r2SCAN+rVV10 gives trigonal AgErP<sub>2</sub>Se<sub>6</sub> in No. 163 an effective mass of conduction electrons within the a–b plane of 1.0 m_0 and an electron m* (∥ c) of 5.5 m_0.

r²SCAN gives CaIn2Si2O8 in P21/c an electron effective mass along [010] of 0.45 m_0, an electron effective mass m<sub>e</sub>* at 15° to [101] of 0.46 m_0 and an electron effective mass m<sub>e</sub>* at 20° to [10−1] of 0.51 m_0.

r²SCAN predicts that monoclinic K<sub>3</sub>Rb<sub>2</sub>IO<sub>6</sub> in No. 12 has an electron effective mass at 11° from the normal to the ab plane of 0.47 m_0, an electron m* at 11° relative to the a axis of 0.53 m_0 and an electron effective mass along [010] of 0.56 m_0.

r²SCAN gives orthorhombic OsNa<sub>3</sub>N<sub>3</sub> in No. 63 an electron effective mass along [010] of 1.7 m_0, an electron m* (∥ c) of 5.2 m_0 and an electron effective mass along a of 8.9 m_0.